DFT results

the Σ9 (110)/(-7-78)[1-10] asymmetric tilt grain boundary in bcc W was studied in DFT-r2SCAN, where its shortest W-W contact equals 2.50 angstrom.
the reaction CH3* → CH2* + H* on Al/Ni-terminated NiAl(110) precovered with 5.3 CH3 per nm² (0.94 nm² cell) was studied in optB88-vdW//rev-vdW-DF2 (remark: the same calculation in rev-vdW-DF2 missed its lab check on clean surfaces' barriers), where its forward activation barrier from the adsorbed reactant equals 0.95 eV, its reverse barrier referenced to the products adsorbed separately equals 0.70 eV and its change in transition-state energy from the clean surface, with both energies relative to the gas equals -0.08 eV.
An O atom (bonded to 2 In and 1 Ga; 3.34 Å from the defect) at interstitial H (charge -1; as a hydroxyl; nearest metals Zn at 2.4 Å, Ga at 2.4 Å, Ga at 2.5 Å, In at 2.7 Å and Zn at 2.7 Å) in a-InGaZnO4 cooled at a rate of 270 × 10¹² K/s was studied in HSE06 on r2SCAN geometries (remark: such values missed their lab check; a learned potential made the glass; the structure isn't a minimum in HSE06; it may ionize in a larger cell; metals trap two of the electrons, and in HSE06 such forms are almost never as stable as charge +1), where its ¹⁷O C_Q equals 5.95 MHz.
Within PBEsol + Boltzmann transport with a constant mean free path, Ti2GaC MAX phase (space group P63/mmc, hexagonal) (after r2SCAN structural relaxation) (remark: the same calculation in r2SCAN missed its lab check; the mean Hall coefficient's sign depends on the scattering that is assumed; so anisotropic that a polycrystal's value can lie far from the mean) is found to have an ordinary low-field Hall coefficient RH for B ∥ a at 295 K (negative for electrons) of 1.73 ×10⁻¹⁰ m³/C, an ordinary weak-field Hall coefficient at 295 K with the field along the c axis (negative for electron-like carriers) of 2.43 ×10⁻¹⁰ m³/C and a directional mean of the ordinary Hall coefficient for ωcτ ≪ 1 at 295 K (RH < 0 for electrons) of 1.97 ×10⁻¹⁰ m³/C.
Within scalar-relativistic MP2, a single gas-phase pair of neutral Be and Sc atoms (lowest state found, referenced to the free atoms) (remark: not checked against measurements) is found to have an E_int at R = 0.3 Å of 865.2 eV, an E_int at R = 0.35 Å of 598.0 eV, an E_int at R = 0.4 Å of 428.1 eV, an E_int at R = 0.45 Å of 317.2 eV, an E_int at R = 0.5 Å of 242.8 eV and an E_int at R = 0.6 Å of 151.5 eV.
Within DFT-r2SCAN, niobium on the gold sublattice at the γus configuration for (111) slip by 1/6[11-2] in cubic Au (space group Fm-3m, cubic) is found to have a Q_Bader(Nb), site nearest the fault plane of 1.57 e, a nearest-neighbour distance of Nb at the site closest to the fault plane of 2.815 angstrom, a niobium Bader net charge away from the fault (bulk-like site) of 1.57 e, a Nb nearest-neighbour distance far from the fault plane of 2.879 angstrom and a ΔV_rel at a site remote from the fault plane of 0.4 Å³.
polar orthorhombic (Pca21) Hf0.5Zr0.5O2 with Y on 3.12% of the cation sites, Ga on 3.12% of the cation sites and compensating vacancies on 1.56% of the O sites (stress-free, one quasi-random Hf15Zr15YGaO63 cell, uniform polarization reversal with the polar and spacer layers swapping roles) was studied in DFT-PBEsol (remark: not checked against measurements), where its ΔE between final and initial polarization states, E_final − E_initial, with dopants kept on their original sites equals 13.3 meV per formula unit and its Ps along c (ΔP/2) equals 48.8 μC/cm2.
Within transition-state theory on optB88-vdW//r2SCAN+rVV10, the reaction PH3 → PH2* + H* (with the H going to the surface's O, opening one of the surface's Si-O bonds) on methyl-functionalized amorphous SiO2 (model of SiOCH) with 2.8 Si-CH3/nm² and 1.4 OH/nm² (1.45 nm² periodic slab, gas held at 10 Pa) (remark: r2SCAN+rVV10 missed its lab check on sticking probabilities; a lower path may exist; one patch of a glass that a learned potential made; the product can fall back, so it assumes a further step that takes 1 s; the slab may have a lower form; with estimated vibrations) is found to have a log10 of the net rate per site in s⁻¹ at 150 °C, for this reaction in the absence of competing ones of -29.4, a log10 of the net rate per site in s⁻¹ at 250 °C, for this reaction in the absence of competing ones of -26.3, a log10 of the net rate per site in s⁻¹ at 350 °C, for this reaction in the absence of competing ones of -24.1 and a log10 of the net rate per site in s⁻¹ at 450 °C, for this reaction in the absence of competing ones of -22.6.
Within r2SCAN-D4//ωB97X-D3(BJ), the gas-phase dissociation GeCl2(NMe3) → GeCl(NMe3) + Cl (remark: not checked against measurements) is found to have a bond dissociation energy at 0 K of 4.17 eV.
Within DFT-HSE06, Cl on O's site in a stack of monoclinic HfO2(001) between TaC(001) electrodes (2.3 Å from the electrode's outer plane at interface 1, at a site bonded to 2 Hf + 1 Ta, 7.5×10¹³ per cm²) (remark: one site in one model; not checked against measurements) is found to have a defect formation energy for electrons exchanged with the electrode Fermi level, with respect to Cl2 and O2 molecules of 3.45 eV.
Within DFT-r2SCAN, a Ga atom (bonded to 4 O; 3.52 Å from the defect) at an O vacancy holding one H (charge +1; as H on metal; the missing O was bonded to 2 Ga and 1 Zn; nearest metals Ga at 1.8 Å, Zn at 2.0 Å, Ga at 2.5 Å, Zn at 3.1 Å and Ga at 3.3 Å) in amorphous Ga-Zn oxide (Ga:Zn = 2:1) (remark: such values missed their lab check; a learned potential made the glass) is found to have a nuclear quadrupole coupling constant C_Q of ⁷¹Ga of 18.5 MHz and a ηQ of 0.68.
Within r2SCAN+rVV10//rev-vdW-DF2, CH2C(O)NC* + O* → CHC(O)NC* + OH* on Ru(10-15) (remark: not checked against measurements) is found to have a reaction energy at infinite separation of the adsorbed species of 0.61 eV.
Within transition-state theory on HSE06-D3(BJ)//r2SCAN+rVV10, the reaction [C6H4N3]* + MoO2Cl2 → Cl* + [C6H4N3]MoO2Cl at a full inhibitor layer of benzotriazole (bound by benzotriazole + OH* → C6H4N3* + H2O; 3.6 per nm²), less one molecule per cell, on non-crystalline Al2O3 with 7.2 surface OH groups per square nanometer (1.11 nm² periodic slab, gas held at 10 Pa) (remark: not checked against measurements; from a constrained structure, not a true saddle; one patch of a glass that a learned potential made; the slab has a lower form; with estimated vibrations) is found to have a log10 of the net rate per site in s⁻¹ at 250 °C, for this reaction in the absence of competing ones of -7.0, a log10 of the net rate per site in s⁻¹ at 400 °C, for this reaction in the absence of competing ones of -5.7 and a log10 of the net rate per site in s⁻¹ at 550 °C, for this reaction in the absence of competing ones of -4.9.
The reaction ZnBr* + F* + SiBr4(g) → ZnBr2* + SiFBr3(g) at a top Zn atom (originally bonded to 4 F and 1 O) on fluorinated wurtzite ZnO (10-10) surface with an F coverage of 11.9 nm⁻² (1.34 nm^2 surface supercell) was studied in HSE06-D3(BJ)//r2SCAN+rVV10 (remark: not checked against measurements; a state may be metastable; the surface is metastable, as it has a lower form), where its reaction energy ΔE for taking up the ligand equals -1.11 eV.
The reaction SiH4(g) + Cl* → SiH3* + HCl(g) (exchange with a surface group; the two bonds swap partners) at a surface Si atom that is rebonded to a step on chlorine-covered silicon (001)-2×1 surface containing rebonded SB steps (periodic surface cell, 4.73 nm²) was studied in rev-vdW-DF2//r2SCAN+rVV10 (remark: not checked against measurements), where its energy of adsorption before reaction, with negative values for bound states equals -0.23 eV, its energy of reaction between isolated reactants and isolated products equals 0.57 eV, its energy change from separated reactants to products still adsorbed on the surface equals 0.54 eV and its energy cost of desorbing the gaseous product from the surface equals 0.03 eV.
Within DD-RSH-CAM, interstitial Cr (Cr_i) in anatase TiO2 (space group I41/amd, tetragonal) (remark: a lower state may be missing; less sure for a partly filled d or f shell; this method missed its lab check) is found to have a (+4/+3) transition level above the valence band of 2.24 eV, a (+4/+3) transition level below the conduction band of 2.42 eV, a (+3/+2) triple donor level above the valence band of 3.84 eV and a (+3/+2) triple donor level below the conduction band of 0.82 eV.